DFT results

formula & space group & system & theory & remark & result \\
\hline
PdAg4Sn & C2/m & (010) surface, 8.5 Å film & r2SCAN+SOC & doubtful: it includes the strain energy of another functional's geometry & γ$_{surf}$ 0.93 J/m^2 \\
Se$_3$Ta$_2$ & #11 & - & GAM & - & calculated bandgap 0.00 eV \\
Ta4W5 & I4/mmm & (101) surface, 12.1 Å film & BEEF-vdW & - & calculated bandgap 0.00 eV \\
Al$_9$BaNi$_2$ & #191 & Ag dopant on a Ni site, 1-in-4 replacement & rev-vdW-DF2 & - & DOS within ~0.4 eV of E$_F$ 0.375 states/eV per atom \\
CaAgSb & Pnma & (010) surface, 9.1 Å film & HSE06 & doubtful: it includes the strain energy of another functional's geometry & γ$_{surf}$ 0.74 J/m^2 \\
F$_6$In$_2$Zr & #12 & (010) surface, thickness t = 7.7 Å & r2SCAN & - & calculated E$_g$ (direct) 3.716 eV \\
LiAg3I4 & I-42m & neutral I interstitial, 32-atom cell, from the pure elements & PBEsol & doubtful & energy of formation 0.92 eV \\
Cu$_2$LaZn$_2$ & #139 & - & r2SCAN & - & cell parameter a 4.111 angstrom; lattice parameter c 10.71 angstrom \\
Al$_3$Hf$_3$NiPt$_2$ & #189 & (10$\bar{1}$0) surface, thickness t = 12.2 Å & HSE06 & doubtful & DOS within ~0.2 eV of E$_F$ 0.391 states/eV per atom \\
Rh$_7$Ta & #225 & Ru dopant on a Rh site (next to 12 Rh), 1-in-28 replacement & r2SCAN & - & DOS within ~0.4 eV of E$_F$ 0.950 states/eV per atom \\
S$_4$SnZn$_2$ & #111 & - & PET-MAD-S 1.6 (machine-learned potential) & - & formation enthalpy -0.76 eV atom⁻¹ \\
Fe$_2$Ni$_3$Pt$_5$ & #12 & - & PBEsol & - & cell volume per atom 13.1 Å³/atom \\